amorphous SiO2 with 4.1 OH/nm², reaction MoF6 → MoF5* + F* at a full inhibitor layer of (dimethylamino)trimethylsilane (bound by SiMe3(NMe2) + H* → SiC3H9* + C2H7N; 2.8 per nm²), less one molecule per cell,, 1.45 nm² cell, gas at 10 Pa | transition-state theory on r2SCAN+rVV10 (remark: not checked against measurements; an unconfirmed saddle; one patch of a glass that a learned potential made; the product can fall back, so it assumes a further step that takes 1 s; the slab has a lower form; with estimated vibrations) | log10 of the net rate per site in s⁻¹, ignoring competing reactions (250 °C) -6.2 | log10 of the net rate per site in s⁻¹, ignoring competing reactions (400 °C) -7.8 | log10 of the net rate per site in s⁻¹, ignoring competing reactions (550 °C) -8.8
pristine Cu(111), reaction aniline → NHPh* + H* (by N-H scission), 0.88 nm² cell, gas at 10 Pa | transition-state theory on r2SCAN+rVV10 (remark: this method missed its lab check on sticking probabilities; assumes that the H is carried off) | log10 of the net rate per site in s⁻¹, ignoring competing reactions (150 °C) 0.3 | log10 of the net rate per site in s⁻¹, ignoring competing reactions (250 °C) 0.4 | log10 of the net rate per site in s⁻¹, ignoring competing reactions (350 °C) 0.3 | log10 of the net rate per site in s⁻¹, ignoring competing reactions (450 °C) 0.3
a-Si3N4 with 4.3 NH2/nm² and 4.3 NH/nm², reaction [C5H7O2]* + Hf(OtBu)4 → OtBu* + [C5H7O2]Hf(OtBu)3 (Hf(OtBu)4 = tetrakis(tert-butoxo)hafnium) at a full inhibitor layer of acetylacetone (enol) (bound by Hacac + NH2* → C5H7O2* + NH3; 3.4 per nm²), less one molecule per cell,, 1.16 nm² cell, gas at 10 Pa | transition-state theory on ωB97M-V//r2SCAN+rVV10 (remark: not checked against measurements; crowded by its periodic images; from a constrained structure, not a true saddle; its edge-sharing tetrahedra may be unusually reactive; one patch of a glass that a learned potential made; the final products' energy is unknown; the slab has a lower form; with estimated vibrations) | log10 of the net rate per site in s⁻¹, ignoring competing reactions (150 °C) -46.6 | log10 of the net rate per site in s⁻¹, ignoring competing reactions (250 °C) -39.1 | log10 of the net rate per site in s⁻¹, ignoring competing reactions (350 °C) -33.9
amorphous Al2O3 with 7.2 OH per nm², reaction O-H* + Ru(tmm)(CO)3 → O-Ru(CO)3(tmm·H)* (Ru(tmm)(CO)3 = tricarbonyl(trimethylenemethane)ruthenium) at a full inhibitor layer of butylphosphonic acid (bound by BuPO3H2 + OH* → PC4H10O3* + H2O; 5.4 per nm²), 1.11 nm² cell, gas at 10 Pa | transition-state theory on r2SCAN+rVV10 (remark: not checked against measurements; a structure isn't fully relaxed; from a constrained structure, not a true saddle; one patch of a glass that a learned potential made; the final products' energy is unknown; the reference layer relaxed to a lower form; the slab has a lower form; with estimated vibrations) | log10 of the net rate per site in s⁻¹, ignoring competing reactions (150 °C) -156.7 | log10 of the net rate per site in s⁻¹, ignoring competing reactions (250 °C) -127.1 | log10 of the net rate per site in s⁻¹, ignoring competing reactions (350 °C) -106.9
clean TiN(100), reaction [C2H6N]* + Ru(EtCp)2 → EtCp* + [C2H6N]Ru(EtCp) (Ru(EtCp)2 = bis(ethylcyclopentadienyl)ruthenium) at a full inhibitor layer of bis(dimethylamino)dimethylsilane (bound by SiMe2(NMe2)2 → SiC4H12N* + C2H6N*; 1.1 per nm²), less one molecule per cell,, 1.78 nm² cell, gas at 10 Pa | transition-state theory on rev-vdW-DF2//r2SCAN+rVV10 (remark: not checked against measurements; from a constrained structure, not a true saddle; the separated products may be too high; with estimated vibrations) | log10 of the net rate per site in s⁻¹, ignoring competing reactions (150 °C) -24.3 | log10 of the net rate per site in s⁻¹, ignoring competing reactions (250 °C) -19.0 | log10 of the net rate per site in s⁻¹, ignoring competing reactions (350 °C) -15.6
amorphous TiO2 with 4.1 OH per nm², reaction O-H* + MoCl5 → O-MoCl4* + HCl at a full inhibitor layer of aniline (bound by aniline + OH* → C6H6N* + H2O; 2.7 per nm²), less one molecule per cell,, 1.46 nm² cell, gas at 10 Pa | transition-state theory on rev-vdW-DF2//r2SCAN+rVV10 (remark: not checked against measurements; from a constrained structure, not a true saddle; its electronic state is in doubt; one patch of a glass that a learned potential made; the products lie above the transition state; with estimated vibrations) | log10 of the net rate per site in s⁻¹, ignoring competing reactions (250 °C) 3.9 | log10 of the net rate per site in s⁻¹, ignoring competing reactions (400 °C) 3.4 | log10 of the net rate per site in s⁻¹, ignoring competing reactions (550 °C) 2.7
bare Mo(110), reaction [C8H17S]* + MoCl5 → Cl* + [C8H17S]MoCl4* at a full inhibitor layer of 1-octanethiol (bound by OctSH → C8H17S* + ½ H2; 5.9 per nm²), 1.54 nm² cell, gas at 10 Pa | transition-state theory on r2SCAN+rVV10 (remark: not checked against measurements; from a constrained structure, not a true saddle; the adsorbed precursor is ionized, so this holds only at about one per cell; the top may be a constrained point on the way into the layer; with estimated vibrations) | log10 of the net rate per site in s⁻¹, ignoring competing reactions (250 °C) -15.1 | log10 of the net rate per site in s⁻¹, ignoring competing reactions (400 °C) -11.9 | log10 of the net rate per site in s⁻¹, ignoring competing reactions (550 °C) -9.8
hydroxylated monoclinic ZrO2 (-111) surface with a bridging OH density of 4.5 nm⁻², reaction HfCp2Cl2 → Hf(C5H5)2Cl* + Cl* (HfCp2Cl2 = dichlorobis(cyclopentadienyl)hafnium), 1.33 nm² cell, gas at 10 Pa | transition-state theory on ωB97M-V//r2SCAN+rVV10 (remark: r2SCAN+rVV10 missed its lab check on sticking probabilities; includes a rearrangement of the surface; the product can fall back, so it assumes a further step that takes 1 s) | log10 of the net rate per site in s⁻¹, ignoring competing reactions (150 °C) 3.5 | log10 of the net rate per site in s⁻¹, ignoring competing reactions (250 °C) 2.8 | log10 of the net rate per site in s⁻¹, ignoring competing reactions (350 °C) 1.5 | log10 of the net rate per site in s⁻¹, ignoring competing reactions (450 °C) -0.7
amorphous HfO2 with 6.7 OH per nm², reaction O-H* + HfCp(NMe2)3 → O-Hf(C5H5)(NMe2)2* + HNMe2 (HfCp(NMe2)3 = (cyclopentadienyl)tris(dimethylamido)hafnium) at a full inhibitor layer of 3-hexyne (bound by hexyne + H* → C6H11*; 2.5 per nm²), 1.19 nm² cell, gas at 10 Pa | transition-state theory on rev-vdW-DF2//r2SCAN+rVV10 (remark: not checked against measurements; a surface atom is drawn up, over an unknown barrier; an unconfirmed saddle; one patch of a glass that a learned potential made; with estimated vibrations) | log10 of the net rate per site in s⁻¹, ignoring competing reactions (150 °C) -25.8 | log10 of the net rate per site in s⁻¹, ignoring competing reactions (250 °C) -22.2 | log10 of the net rate per site in s⁻¹, ignoring competing reactions (350 °C) -19.8
Cu2O(100) with 5.6 bridging OH/nm² (model of native copper oxide), reaction Ru(EtCp)2 → C14H17Ru* + H* (by C-H scission, and then H2O leaves to the gas; Ru(EtCp)2 = bis(ethylcyclopentadienyl)ruthenium) at a full inhibitor layer of ethanol (bound by EtOH + OH* → C2H5O* + H2O; 5.6 per nm²), less one molecule per cell,, 1.43 nm² cell, gas at 10 Pa | transition-state theory on r2SCAN+rVV10 (remark: not checked against measurements; from a constrained structure, not a true saddle; the highest top is that of the by-product's leaving; with estimated vibrations) | log10 of the net rate per site in s⁻¹, ignoring competing reactions (150 °C) -13.1 | log10 of the net rate per site in s⁻¹, ignoring competing reactions (250 °C) -10.7 | log10 of the net rate per site in s⁻¹, ignoring competing reactions (350 °C) -9.0
pristine W(110), reaction MoCl5 → MoCl4* + Cl* at a full inhibitor layer of 1,2,4-triazole (bound by triazole → C2H3N3*; 2.7 per nm²), 1.48 nm² cell, gas at 10 Pa | transition-state theory on rev-vdW-DF2//r2SCAN+rVV10 (remark: not checked against measurements; an unconfirmed saddle; the inhibitors move aside, over an unknown barrier; with estimated vibrations) | log10 of the net rate per site in s⁻¹, ignoring competing reactions (250 °C) 4.1 | log10 of the net rate per site in s⁻¹, ignoring competing reactions (400 °C) 4.1 | log10 of the net rate per site in s⁻¹, ignoring competing reactions (550 °C) 4.0
bare Ru(0001), reaction Ru(acac)2(CO)2 → Ru(acac)2(CO)* + CO* (Ru(acac)2(CO)2 = bis(acetylacetonato)dicarbonylruthenium) at a full inhibitor layer of (dimethylamino)trimethylsilane (bound by SiMe3(NMe2) → SiC5H14N* + ½ H2; 1.9 per nm²), less one molecule per cell,, 1.57 nm² cell, gas at 10 Pa | transition-state theory on optB88-vdW//r2SCAN+rVV10 (remark: not checked against measurements; from a constrained structure, not a true saddle; the inhibitors move aside, over an unknown barrier; with estimated vibrations) | log10 of the net rate per site in s⁻¹, ignoring competing reactions (150 °C) 4.1 | log10 of the net rate per site in s⁻¹, ignoring competing reactions (250 °C) 4.1 | log10 of the net rate per site in s⁻¹, ignoring competing reactions (350 °C) 4.0
AlN(0001), with NH2 on three in four of the top Al atoms and NH3 on the rest, reaction N-H* + Ru(EtCp)(NC4H4) → N-Ru(EtCp)* + pyrrole (Ru(EtCp)(NC4H4) = (ethylcyclopentadienyl)(pyrrolyl)ruthenium), 1.00 nm² cell, gas at 10 Pa | transition-state theory on r2SCAN+rVV10 (remark: this method missed its lab check on sticking probabilities; a higher saddle may lie on the way; other bonds change too; the polar slab has an unscreened field) | log10 of the net rate per site in s⁻¹, ignoring competing reactions (150 °C) -17.7 | log10 of the net rate per site in s⁻¹, ignoring competing reactions (250 °C) -14.4 | log10 of the net rate per site in s⁻¹, ignoring competing reactions (350 °C) -12.1 | log10 of the net rate per site in s⁻¹, ignoring competing reactions (450 °C) -10.4
Si(100)-(2×1), with one H on each dimer atom, reaction Si-H* + EtOH → Si-OEt* + H2 (EtOH = ethanol), 1.18 nm² cell, gas at 10 Pa | transition-state theory on optB88-vdW//r2SCAN+rVV10 (remark: r2SCAN+rVV10 missed its lab check on sticking probabilities; with estimated vibrations) | log10 of the net rate per site in s⁻¹, ignoring competing reactions (150 °C) -11.1 | log10 of the net rate per site in s⁻¹, ignoring competing reactions (250 °C) -8.9 | log10 of the net rate per site in s⁻¹, ignoring competing reactions (350 °C) -7.4 | log10 of the net rate per site in s⁻¹, ignoring competing reactions (450 °C) -6.2
bare Pt(111), reaction MoO2Br2 → MoO2Br* + Br*, 1.07 nm² cell, gas at 10 Pa | transition-state theory on optB88-vdW//r2SCAN+rVV10 (remark: r2SCAN+rVV10 missed its lab check on sticking probabilities; its electronic state is in doubt; the adsorbed molecule has a nearly broken bond; the product can fall back, so it assumes a further step that takes 1 s) | log10 of the net rate per site in s⁻¹, ignoring competing reactions (150 °C) 3.1 | log10 of the net rate per site in s⁻¹, ignoring competing reactions (250 °C) 2.8 | log10 of the net rate per site in s⁻¹, ignoring competing reactions (350 °C) 0.9 | log10 of the net rate per site in s⁻¹, ignoring competing reactions (450 °C) -1.0
amorphous WO3 with 4.1 × 10¹⁴ OH/cm² (model of W native oxide), reaction [C2H3O2]* + MoO2Cl2 → Cl* + [C2H3O2]MoO2Cl at a full inhibitor layer of acetic acid (bound by AcOH + OH* → C2H3O2* + H2O; 3.4 per nm²), less one molecule per cell,, 1.46 nm² cell, gas at 10 Pa | transition-state theory on HSE06-D3(BJ)//r2SCAN+rVV10 (remark: not checked against measurements; from a constrained structure, not a true saddle; one patch of a glass that a learned potential made; with estimated vibrations) | log10 of the net rate per site in s⁻¹, ignoring competing reactions (250 °C) -13.1 | log10 of the net rate per site in s⁻¹, ignoring competing reactions (400 °C) -10.3 | log10 of the net rate per site in s⁻¹, ignoring competing reactions (550 °C) -8.4
amorphous Ta2O5 with 4.7 OH/nm², reaction BuSH → SBu* + H* (by S-H scission; BuSH = butanethiol), 1.27 nm² cell, gas at 10 Pa | transition-state theory on rev-vdW-DF2//r2SCAN+rVV10 (remark: this method missed its lab check on sticking probabilities; one patch of a glass that a learned potential made; the product can fall back, so it assumes a further step that takes 1 s; the slab has a lower form; with estimated vibrations) | log10 of the net rate per site in s⁻¹, ignoring competing reactions (150 °C) -8.3 | log10 of the net rate per site in s⁻¹, ignoring competing reactions (250 °C) -9.6 | log10 of the net rate per site in s⁻¹, ignoring competing reactions (350 °C) -10.4 | log10 of the net rate per site in s⁻¹, ignoring competing reactions (450 °C) -11.0
amorphous Si2N2O with 1.7 NH2, 3.4 OH and 3.4 NH per nm², reaction O-H* + PH3 → O-PH2* + H2, 1.18 nm² cell, gas at 10 Pa | transition-state theory on ωB97M-V//r2SCAN+rVV10 (remark: r2SCAN+rVV10 missed its lab check on sticking probabilities; its edge-sharing tetrahedra may be unusually reactive; one patch of a glass that a learned potential made; the slab has a lower form; with estimated vibrations) | log10 of the net rate per site in s⁻¹, ignoring competing reactions (150 °C) -29.6 | log10 of the net rate per site in s⁻¹, ignoring competing reactions (250 °C) -23.7 | log10 of the net rate per site in s⁻¹, ignoring competing reactions (350 °C) -19.7 | log10 of the net rate per site in s⁻¹, ignoring competing reactions (450 °C) -16.8